Crystal; Symmetry; System; Method; Remark; Electron work function [eV]
Sr2PtI(100) surface; #11; film 12.3 angstroms in thickness; r2SCAN meta-GGA; -; 2.2
LaScNi2Ga2(10-10) surface; #164; film 3.7 angstroms in thickness; SOGGA; -; 4.3
ZrGe(010) surface; #63; film 5.0 angstroms in thickness; r2SCAN meta-GGA; -; 3.5
W5As4(110) surface; #87; film 20.3 angstroms in thickness; HISS; -; 4.2
ScPd7As2(100) surface; #139; film 8.0 angstroms in thickness; r2SCAN meta-GGA; -; 4.5
Hf2Ni2Ga; -; (101) film, about 12 Å thick (on the ordered crystal's own axes); HSE06 hybrid DFT; -; 3.5
HfCoNiIn(110) surface; #216; film 4.4 angstroms in thickness; HSEsol; doubtful; 4.3
Ta5W2(0001) surface; #166; film 6.5 angstroms in thickness; BEEF-vdW; -; 3.9